Computed values

We ran r²SCAN on MgIBr in P3m1 (temperature: 300, carriers: holes, doping: 19) and found that its AMSET hole mobility along the second-best axis at 300 K is 25 cm2/V·s, its fraction of hole scattering due to polar phonons in the pure crystal at 300 K is 87 %, its AMSET carrier mobility at a p-type doping level of 10¹⁹ cm⁻³ and T = 300 K is 19 cm2/V·s, its electrical conductivity σ computed with AMSET for 10¹⁹ cm⁻³ hole doping at 300 K is 31 S/cm, its valence-band deformation potential is 2.5 eV and its ε∞ used in AMSET is 3.6.